Computed values

Y4AsPSe2 [P2/m], Sb substituting for P, 1 in 4 / DFT (PBEsol) / electronic density of states near the Fermi level (within about 0.4 eV) 0.319 states/eV per atom